Calculations on Y2MgIr4Sn3 (P-4m2) with r²SCAN yield an orbital-resolved DOS at EF for Y 4d (eV⁻¹ per Y atom) of 0.63, an orbital-resolved DOS at EF for Ir 5d (eV⁻¹ per Ir atom) of 0.45, an orbital-resolved DOS at EF for Sn 5s (eV⁻¹ per Sn atom) of 0.056 and an orbital-resolved DOS at EF for Sn 5p (eV⁻¹ per Sn atom) of 0.36.
Calculations on tetragonal Zr2MnFe (P4/mmm, No. 123) with r²SCAN yield an orbital-resolved DOS at EF for Zr 4d (eV⁻¹ per Zr atom) of 0.85, an orbital-resolved DOS at EF for Mn 3d (eV⁻¹ per Mn atom) of 1.22 and an orbital-resolved DOS at EF for Fe 3d (eV⁻¹ per Fe atom) of 0.82.
With r2SCAN+rVV10, we obtain for monoclinic Y6BiSb2Se3 (C2/m, No. 12) an orbital-resolved DOS at EF for Y 4d (eV⁻¹ per Y atom) of 0.62, an orbital-resolved DOS at EF for Bi 6s (eV⁻¹ per Bi atom) of 0.004, an orbital-resolved DOS at EF for Bi 6p (eV⁻¹ per Bi atom) of 0.14, an orbital-resolved DOS at EF for Sb 5s (eV⁻¹ per Sb atom) of 0.004, an orbital-resolved DOS at EF for Sb 5p (eV⁻¹ per Sb atom) of 0.11 and an orbital-resolved DOS at EF for Se 4p (eV⁻¹ per Se atom) of 0.062.
Calculations on tetragonal Li3ScCd4 (P4/mmm, No. 123) with r²SCAN yield an orbital-resolved DOS at EF for Sc 3d (eV⁻¹ per Sc atom) of 1.49 and an orbital-resolved DOS at EF for Cd 4d (eV⁻¹ per Cd atom) of 0.008.
Calculations on Co4NiIr3 (C2/m) with r²SCAN yield an orbital-resolved DOS at EF for Co 3d (eV⁻¹ per Co atom) of 0.93, an orbital-resolved DOS at EF for Ni 3d (eV⁻¹ per Ni atom) of 0.72 and an orbital-resolved DOS at EF for Ir 5d (eV⁻¹ per Ir atom) of 0.65.
With r²SCAN, we obtain for rhombohedral V7Fe6 (R-3m, No. 166) an orbital-resolved DOS at EF for V 3d (eV⁻¹ per V atom) of 0.96 and an orbital-resolved DOS at EF for Fe 3d (eV⁻¹ per Fe atom) of 0.53.
With r²SCAN, we obtain for monoclinic Y2RhGa3 (Cm, No. 8) an orbital-resolved DOS at EF for Y 4d (eV⁻¹ per Y atom) of 0.79, an orbital-resolved DOS at EF for Rh 4d (eV⁻¹ per Rh atom) of 0.48, an orbital-resolved DOS at EF for Ga 4s (eV⁻¹ per Ga atom) of 0.039 and an orbital-resolved DOS at EF for Ga 4p (eV⁻¹ per Ga atom) of 0.37.
Calculations on orthorhombic Nb2CoRh5 (Amm2, No. 38) with r²SCAN yield an orbital-resolved DOS at EF for Nb 4d (eV⁻¹ per Nb atom) of 0.38, an orbital-resolved DOS at EF for Co 3d (eV⁻¹ per Co atom) of 0.50 and an orbital-resolved DOS at EF for Rh 4d (eV⁻¹ per Rh atom) of 0.50.
With r²SCAN, we obtain for orthorhombic MnAl (Pmma, No. 51) an orbital-resolved DOS at EF for Mn 3d (eV⁻¹ per Mn atom) of 0.69 and an orbital-resolved DOS at EF for Al 3p (eV⁻¹ per Al atom) of 0.13.
With r²SCAN, we obtain for monoclinic Zr2PtAu (P21/m, No. 11) an orbital-resolved DOS at EF for Zr 4d (eV⁻¹ per Zr atom) of 0.87, an orbital-resolved DOS at EF for Pt 5d (eV⁻¹ per Pt atom) of 0.13 and an orbital-resolved DOS at EF for Au 5d (eV⁻¹ per Au atom) of 0.096.
Calculations on Ca3Cu8Ag (R3m) with r²SCAN yield an orbital-resolved DOS at EF for Ca 3d (eV⁻¹ per Ca atom) of 0.63, an orbital-resolved DOS at EF for Cu 3d (eV⁻¹ per Cu atom) of 0.12 and an orbital-resolved DOS at EF for Ag 4d (eV⁻¹ per Ag atom) of 0.028.
Calculations on orthorhombic Sr2PdPt2 (Immm, No. 71) with r²SCAN yield an orbital-resolved DOS at EF for Sr 4d (eV⁻¹ per Sr atom) of 0.22, an orbital-resolved DOS at EF for Pd 4d (eV⁻¹ per Pd atom) of 0.46 and an orbital-resolved DOS at EF for Pt 5d (eV⁻¹ per Pt atom) of 0.34.
Calculations on orthorhombic EuAu2 (Imma, No. 74) with r²SCAN yield an orbital-resolved DOS at EF for Eu 5d (eV⁻¹ per Eu atom) of 0.38, an orbital-resolved DOS at EF for Eu 4f (eV⁻¹ per Eu atom) of 0.36 and an orbital-resolved DOS at EF for Au 5d (eV⁻¹ per Au atom) of 0.043.
Calculations on monoclinic Ir2Cu3Zn4 (C2/m, No. 12) with r²SCAN yield an orbital-resolved DOS at EF for Ir 5d (eV⁻¹ per Ir atom) of 0.56, an orbital-resolved DOS at EF for Cu 3d (eV⁻¹ per Cu atom) of 0.11 and an orbital-resolved DOS at EF for Zn 3d (eV⁻¹ per Zn atom) of 0.013.
With r2SCAN+rVV10, we obtain for orthorhombic Y4AlTe3 (Cmmm, No. 65) an orbital-resolved DOS at EF for Y 4d (eV⁻¹ per Y atom) of 0.64, an orbital-resolved DOS at EF for Al 3p (eV⁻¹ per Al atom) of 0.43, an orbital-resolved DOS at EF for Te 5s (eV⁻¹ per Te atom) of 0.004 and an orbital-resolved DOS at EF for Te 5p (eV⁻¹ per Te atom) of 0.078.
With r²SCAN, we obtain for Pt2AgIn (Cmmm) an orbital-resolved DOS at EF for Pt 5d (eV⁻¹ per Pt atom) of 0.28, an orbital-resolved DOS at EF for Ag 4d (eV⁻¹ per Ag atom) of 0.085, an orbital-resolved DOS at EF for In 5s (eV⁻¹ per In atom) of 0.041 and an orbital-resolved DOS at EF for In 5p (eV⁻¹ per In atom) of 0.25.
Calculations on Y4CuGa (C2/c) with r²SCAN yield an orbital-resolved DOS at EF for Y 4d (eV⁻¹ per Y atom) of 0.87, an orbital-resolved DOS at EF for Cu 3d (eV⁻¹ per Cu atom) of 0.081, an orbital-resolved DOS at EF for Ga 4s (eV⁻¹ per Ga atom) of 0.026 and an orbital-resolved DOS at EF for Ga 4p (eV⁻¹ per Ga atom) of 0.36.
Calculations on Rh2CrAl (P4/mmm) with r²SCAN yield an orbital-resolved DOS at EF for Rh 4d (eV⁻¹ per Rh atom) of 0.60, an orbital-resolved DOS at EF for Cr 3d (eV⁻¹ per Cr atom) of 0.71 and an orbital-resolved DOS at EF for Al 3p (eV⁻¹ per Al atom) of 0.050.
With r2SCAN+U, we obtain for Sr2Co2O5 (Ima2) an orbital-resolved DOS at EF for Sr 4d (eV⁻¹ per Sr atom) of 0.024, an orbital-resolved DOS at EF for Co 3d (eV⁻¹ per Co atom) of 0.45 and an orbital-resolved DOS at EF for O 2p (eV⁻¹ per O atom) of 0.36.
With r²SCAN, we obtain for cubic Sc3PbC (Pm-3m, No. 221) an orbital-resolved DOS at EF for Sc 3d (eV⁻¹ per Sc atom) of 0.80, an orbital-resolved DOS at EF for Pb 6s (eV⁻¹ per Pb atom) of 0.001, an orbital-resolved DOS at EF for Pb 6p (eV⁻¹ per Pb atom) of 0.009 and an orbital-resolved DOS at EF for C 2p (eV⁻¹ per C atom) of 0.035.
With r²SCAN, we obtain for tetragonal ScZr2P2 (P4/mbm, No. 127) an orbital-resolved DOS at EF for Sc 3d (eV⁻¹ per Sc atom) of 0.67, an orbital-resolved DOS at EF for Zr 4d (eV⁻¹ per Zr atom) of 0.63 and an orbital-resolved DOS at EF for P 3p (eV⁻¹ per P atom) of 0.043.
Calculations on monoclinic Ir2Ge5 (C2/c, No. 15) with r²SCAN yield an orbital-resolved DOS at EF for Ir 5d (eV⁻¹ per Ir atom) of 0.27, an orbital-resolved DOS at EF for Ge 4s (eV⁻¹ per Ge atom) of 0.038 and an orbital-resolved DOS at EF for Ge 4p (eV⁻¹ per Ge atom) of 0.27.
Calculations on hexagonal CaYbNi4Ge2 (P-6m2, No. 187) with r²SCAN yield an orbital-resolved DOS at EF for Ca 3d (eV⁻¹ per Ca atom) of 0.23, an orbital-resolved DOS at EF for Yb 5d (eV⁻¹ per Yb atom) of 0.31, an orbital-resolved DOS at EF for Yb 4f (eV⁻¹ per Yb atom) of 2.06, an orbital-resolved DOS at EF for Ni 3d (eV⁻¹ per Ni atom) of 0.50, an orbital-resolved DOS at EF for Ge 4s (eV⁻¹ per Ge atom) of 0.023 and an orbital-resolved DOS at EF for Ge 4p (eV⁻¹ per Ge atom) of 0.41.
With r²SCAN, we obtain for Hf2PtAl3 (R-3m) an orbital-resolved DOS at EF for Hf 5d (eV⁻¹ per Hf atom) of 0.69, an orbital-resolved DOS at EF for Pt 5d (eV⁻¹ per Pt atom) of 0.17 and an orbital-resolved DOS at EF for Al 3p (eV⁻¹ per Al atom) of 0.12.